Compound & System & Theory & Remark & Result \\
\hline
Σ17 (530)[001] symmetric tilt boundary in bcc molybdenum containing magnesium impurities & sitting substitutionally on Mo positions, solute excess counted as 3.46 solute atoms per nm² & r2SCAN + Landauer transport & this method missed its lab check on pure metals' clean boundaries; may not be converged & specific resistance added to the clean boundary's 0.23 fΩ m²; specific resistance 1.09 fΩ m²; mean electron reflection probability 56.7 %; Landauer conductance per area 0.5198 ×10¹⁵ S/m² \\
aqueous cleavage of the B-O bond of BF2-OSi(OH)3 (a cluster model of borosilicate glass) by HO2⁻ (keeping its O-O bond) & 1 M etchant, 3 more waters treated explicitly, associative channel & LC-ωPBE-D3(BJ)/SMD//B3LYP-D4 & this method missed its lab check; rough, as its top isn't a saddle & Gibbs energy barrier at 25 °C (largest rise from the reactants or any minimum reached first) 115.9 kJ/mol; log10 of the Eyring rate per bond in s⁻¹ (25 °C, 1 mol/L of etchant) -7.5 \\
non-crystalline Nb$_{2}$O$_{5}$ & reaction Nb-O + CH3OH → Nb-OCH3 + H-O of one molecule with one Nb-O bond, at one typical 1.83 Å bond of the attacked NbO5 unit, leaving O shared by 2 Nb with a bond angle of 136°, molecule adjacent prior to reaction & r2SCAN+rVV10 & a learned potential made the glass; other bonds change too & Bader charge of the attacked Nb 2.83 e; Bader charge of the leaving O -1.12 e; Bader charge of the molecule's O -1.20 e; Bader charge of the transferred H 0.64 e \\
amorphous In$_{2}$O$_{3}$ (a-In$_{2}$O$_{3}$) & O atom (neighbours In at 2.14 Å (which has 5 O), In at 2.15 Å (6 O), In at 2.21 Å (5 O), In at 2.38 Å (6 O); 2.42 Å from the defect) at an O vacancy (charge 0; the missing O was bonded to 4 In; nearest metals In at 2.0 Å, In at 2.2 Å, In at 2.5 Å, In at 2.5 Å and In at 3.4 Å), broadened by 1 eV, energy scale aligned to the experimental peak of ZnO & r2SCAN with half a core hole & not checked against measurements; a learned potential made the glass; it may ionize in a larger cell & peak cross-section of the O K-edge absorption (1st of 3 peaks) 1.04 Mb; peak cross-section of the O K-edge absorption (2nd of 3 peaks) 0.71 Mb; peak cross-section of the O K-edge absorption (3rd of 3 peaks) 1.09 Mb \\